First-principles data

compound; system; theory; remark; result
reaction Co(acac)* + H* → Co* + Hacac* on Co/Si-terminated CoSi(100); Hacac: acetylacetone (enol), acac: acetylacetonate; rev-vdW-DF2; this method puts whole depositions too far uphill; reaction energy E_rxn, non-interacting separate adsorbates 0.77 eV
splitting of surface-bound HCl into chlorine and hydrogen adatoms on the (111) face of iridium already carrying 5.8 CO per square nanometer; in-plane cell area 1.03 nm²; optB88-vdW//rev-vdW-DF2; not checked against measurements; reaction energy E_rxn, non-interacting separate adsorbates -0.87 eV
NiAl(110), Al/Ni-terminated: cyclo[CH₂CH₂CH₂CH₂CH]* → cyclo[CH₂CH₂CH₂CHCH]* + H*; -; optB88-vdW//rev-vdW-DF2; not checked against measurements; reaction energy E_rxn, non-interacting separate adsorbates 0.00 eV
CHC* → C2* + H* on Ru(0001) precovered with 7.9 CO/nm²; in-plane cell area 1.02 nm²; rev-vdW-DF2; not checked against measurements; reaction energy E_rxn, non-interacting separate adsorbates 0.72 eV
Cu (111), bare; "reaction Hf(MeCp)2Me(OMe) → Hf(MeCp)2(OMe)* + Me* (Hf(MeCp)2Me(OMe) = methoxo(methyl)bis(methylcyclopentadienyl)hafnium) at a full inhibitor layer of butylphosphonic acid (bound by BuPO3H2 → PC4H10O3* + ½ H2; 5.4 per nm²), A = 1.48 nm² per cell"; rev-vdW-DF2//r²SCAN+rVV10; "not checked against measurements; a product has no bond to the surface, and might desorb; a surface atom is drawn up, over an unknown barrier; the inhibitors move aside, over an unknown barrier"; reaction energy before product desorption, relative to the separated reactants 2.10 eV
reaction Sc(Me-amd)2* + H* → Sc(Me-amd)* + HMe-amd* on Al/Sc-terminated Al3Sc(111); HMe-amd: N,N'-dimethylacetamidine, Me-amd: N,N'-dimethylacetamidinate; r²SCAN+rVV10//rev-vdW-DF2; this method puts whole depositions too far uphill; reaction energy E_rxn, non-interacting separate adsorbates 1.10 eV
clean Si₀.₇₅Ge₀.₂₅(001)-(2×1) surface, pseudomorphically strained to Si (−1.0% strain); reaction B (adatom) + Si (top layer) → B (top layer) + Si (adatom) (an adatom's exchange into the top layer), A = 2.36 nm² per surface cell; RPBE//r²SCAN+rVV10; "not checked against measurements; one random arrangement of the alloy"; "reaction energy ΔE -0.47 eV; energy of reaction to the product, lowest-energy site found -0.62 eV"
the reaction N2H4* → NH2NH* + H* on W(110); -; rev-vdW-DF2; not checked against measurements; reaction energy E_rxn, non-interacting separate adsorbates -1.33 eV
reaction Al(Me-amd)* → Al* + Me-amd* on Al-terminated θ-CuAl2(001); Me-amd: N,N'-dimethylacetamidinate; optB88-vdW//rev-vdW-DF2; this method puts whole depositions too far uphill; reaction energy E_rxn, non-interacting separate adsorbates -0.24 eV
a-SiO₂ with an OH site density of 4.1 sites/nm²; reaction O-H* + RuCp2 → O-Ru(C5H5)* + CpH (RuCp2 = bis(cyclopentadienyl)ruthenium), A = 1.45 nm² per cell; optB88-vdW//r²SCAN+rVV10; "not checked against measurements; includes a surface proton's move; one patch of a glass that a learned potential made; the reference surface relaxed to a lower form; the slab has a lower form"; "reaction energy before product desorption, relative to the separated reactants 0.21 eV; overall energy change of reaction from isolated reactants to isolated products 1.29 eV; E_des of the gaseous product 1.08 eV"
clean surface of amorphous HfO₂; etch step ClF3(g) → ClF (near the surface, with no covalent bond to it) + F (on 1 Hf) + F (on 1 O) (ClF3 breaking its Cl-F bond), surface area of 1.19 nm² per cell; HSE06-D3(BJ)//r²SCAN+rVV10; "not checked against measurements; one patch of a glass that a learned potential made"; reaction energy ΔEr from the isolated reactants to the product -2.48 eV
otherwise clean Si(001)-(2×1) with all first-layer atoms being Ge; reaction H* + H* → H2(g) (recombinative desorption) at the two atoms of one dimer (Ge-H and Ge-H), A = 2.36 nm² per surface cell; r²SCAN+rVV10; "not checked against measurements; other bonds change too; the surface rearranged as it relaxed"; "energy change of reaction, final state = separated products 1.27 eV; reaction energy, final state = products on the surface before desorption 1.20 eV; desorption energy of the gas-phase product 0.08 eV"
*CH₃CCHC(CH₃)O → *CH₃CCHCCH₃ + *O on the Al/Ir-terminated IrAl(110) facet; -; r²SCAN+rVV10//rev-vdW-DF2; not checked against measurements; reaction energy E_rxn, non-interacting separate adsorbates -0.55 eV
*AlI₃ → *AlI₂ + *I on Al₃Ta(110) (Al-terminated); -; r²SCAN+rVV10//rev-vdW-DF2; this method puts whole depositions too far uphill; reaction energy E_rxn, non-interacting separate adsorbates 0.28 eV
surface reaction CH₂NH_ads → CH₂_ads + NH_ads over Mo(110); -; optB88-vdW//rev-vdW-DF2; not checked against measurements; reaction energy E_rxn, non-interacting separate adsorbates -0.97 eV
bare Pt(111); reaction aniline → NHPh* + H* (by N-H scission), 1.07 nm² cell; optB88-vdW//r²SCAN+rVV10; "not checked against measurements; its electronic state is in doubt"; reaction energy before product desorption, relative to the separated reactants -1.27 eV